quartz-type GeO2, As_{i}, ground-state configuration along the migration path / PBEsol (remark: a rival form or path lies close; not checked against measurements) / lowest principal value of the elastic dipole tensor for q = +3, EF = E_VBM (positive = expansive): -0.3 eV / intermediate principal double-force moment of the defect (elastic dipole, positive = expansive), charge +3, Fermi level at the top of the valence band: 0.6 eV / largest principal value of the elastic dipole tensor in charge state +3 with the Fermi level at the VBM (positive for lattice expansion): 8.2 eV
cubic PtAl2 in Fm-3m, bound F–vacancy pair, with the vacancy on the Al site,, F–Al coordination number 2, V_Al rearranged to V_Pt + Pt_Al / RPBE on rescaled r2SCAN geometries (remark: not checked against measurements; a lower, broken-up form of the interstitial isn't counted) / vacancy trapping energy of interstitial fluorine neglecting zero-point energy (positive when trapping is favorable): 0.88 eV / zero-point-corrected vacancy binding energy E_bind of interstitial F (ZPE from r2SCAN, positive when binding is favorable): 0.89 eV
gaseous tetramethoxygermane (Ge(OMe)4), Ge atom (bonded to 4 O), isolated molecule / PBEsol ΔSCF on r2SCAN+rVV10 geometries (remark: a 3p hole stands in for the 3d one) / Ge 3d5/2 binding energy (referenced to the vacuum level, calibrated to one measured line): 37.31 eV / Ge 3d5/2 binding energy shift relative to Ge bonded to 4 H in gas-phase GeH4: 0.46 eV
4H-SiC, F_{C}-P_{C}, 4H polytype, charge 0, on the C site with 4 Si at 1.89 Å, atom: F with 1 Si at 1.60 Å, part of the defect / r2SCAN / ground-state partial charge on fluorine from Bader analysis: -0.94 e
vacancy-compensated La-doped Pca2₁ Hf0.5Zr0.5O2, La on 6.25% of cation sites and vacancies on 1.56% of O sites, single-domain (001) epitaxial film at -1% in-plane biaxial strain, single Hf15Zr15La2O63 SQS, 1 ∥ long axis, 3 ∥ polarization defined relative to the fluorite phase / r2SCAN+rVV10 (remark: not checked against measurements) / elastic stiffness coefficient c11 (Voigt notation): 391 GPa / elastic stiffness coefficient c22 (Voigt notation): 366 GPa / elastic stiffness coefficient c33 (Voigt notation): 380 GPa / elastic stiffness coefficient c23 (Voigt notation): 133 GPa / elastic stiffness coefficient c13 (Voigt notation): 126 GPa / elastic stiffness coefficient c12 (Voigt notation): 161 GPa
N dangling bond bonded to two Si and one Al, close to the interface of Si3N4 on polar Al0.25Ga0.75N faces, 1.2 Å into the amorphous Si3N4 from interface 1, the metal face, (0001), of Al0.25Ga0.75N against Si3N4, total charge +1, reaction: N-H + H on an anion → bare N + H2 / HISS (remark: one path at one site in one model; an end point may not be fully relaxed; the end is hardly a minimum; more than one step, with one saddle converged; a lower spin state wasn't relaxed; not checked against measurements) / barrier height for the reverse reaction: 0.06 eV
gas-phase dissociative electron attachment e⁻ + InH2Ph → InH2⁻ + Ph / r2SCAN-D4//ωB97X-D3(BJ) (remark: not checked against measurements) / thermodynamic threshold energy at 0 K: 1.58 eV
anatase TiO2, Ga hopping between interstitial positions, path: the lowest for long-range travel, charge +3 / r2SCAN (remark: not checked against measurements) / lowest eigenvalue of the saddle-point elastic dipole tensor relative to the orientation-averaged ground state (positive for lattice expansion): -6.5 eV / ΔP2 (ΔP1 ≤ ΔP2 ≤ ΔP3), principal values of the saddle-point elastic dipole minus the orientation-averaged ground-state dipole, positive = expansive: 0.7 eV / highest principal value of the activation elastic dipole tensor (saddle point minus orientation-averaged ground state, positive for expansion): 4.2 eV
pre-reaction complex of the gas-phase ligand exchange Zn(CH3)2 + SiH3N(CH3)2 → Zn(N(CH3)2)(CH3) + SiH3CH3, singlet spin state / r2SCAN-D4//ωB97X-D3(BJ) (remark: not checked against measurements) / 298 K enthalpy referenced to the isolated reactants: -29.4 kJ mol⁻¹
gaseous SnH(NH3), name: amminehydridotin / ωB97M-V//ωB97X-D3(BJ) (remark: not checked against measurements) / adiabatic EA with the anion optimized to a complex of weakly interacting fragments: 0.67 eV
Ga-Zn-O in the amorphous phase (Ga:Zn at. ratio 1:5), Zn atom (neighbours O at 1.90, 1.94, 2.04 and 2.16 Å; nearest metal Zn at 3.15 Å; 5.84 Å from the defect) at an O vacancy holding one H (charge 0; as H on metal; the missing O was bonded to 5 Zn; nearest metals Zn at 2.0 Å, Zn at 2.2 Å, Zn at 2.2 Å, Zn at 2.4 Å and Zn at 2.4 Å) / LAK on r2SCAN geometries (remark: a learned potential made the glass; it may ionize in a larger cell; this form is never the stable one in HSE06) / s-projected atomic spin population (PAW sphere): 0.005 electrons / p-projected spin density integrated over the atomic PAW sphere: 0.002 electrons / d spin density integrated over the atom's PAW sphere: 0.001 electrons
gaseous Ag(OH), name: hydroxosilver / ωB97M-V//ωB97X-D3(BJ) / cation relaxation energy (E_relaxed − E_neutral geometry): -0.24 eV / change in anion energy upon geometry optimization from the neutral structure: -0.08 eV
amorphous SiCN:H dielectric whose H atomic fraction is 39% (represented by Si36N22C28H54), one Kr atom, transition state at a single cell's bottleneck: centre to nearest atom of the empty glass 1.09 Å, shortest guest–glass separation Kr···H 2.51 Å / r2SCAN+rVV10 (remark: the glass is a bond-switching model) / ω_harm of the guest (highest mode, fixed host): 140 cm^-1 / guest harm. vib. freq. (2nd highest, glass fixed): 110 cm^-1
gas-phase dissociative electron attachment e⁻ + AlHEt → AlEt + H⁻ / B2GP-PLYP-D3(BJ)//ωB97X-D3(BJ) (remark: not checked against measurements) / thermodynamic threshold energy at 0 K: 1.47 eV
ZrO2 (polar orthorhombic, Pca2_1) co-doped with Y on 12.5% and Ce on 6.25% of cation sites, with charge-compensating vacancies on 3.12% of the O sublattice, zero external stress, random alloy modelled by one Zr26Y4Ce2O62 SQS / r2SCAN+rVV10 (remark: the polar phase is strongly distorted) / effective coordination number of Y: 6.7 / mean bond length around Y: 2.278 Å / effective coordination number of Zr: 6.5 / mean bond length around Zr: 2.144 Å / effective coordination number of Ce: 7.5 / mean bond length around Ce: 2.319 Å
cubic CoSi2 in Fm-3m, CaF2 prototype, tensile axis ∥ [100], constant hydrostatic P = 4 GPa, other σij relaxed, σ = ε = 0 under pressure alone / r2SCAN (remark: run without spin, though a magnetic state lies lower at the highest stress; past the first instability in r2SCAN) / lateral strain in the [010] direction at 60% elongation: -10.6 % / lateral strain in the [010] direction at 62.5% elongation: -10.7 % / lateral strain in the [010] direction at 65% elongation: -10.8 % / lateral strain in the [010] direction at 67.5% elongation: -10.9 %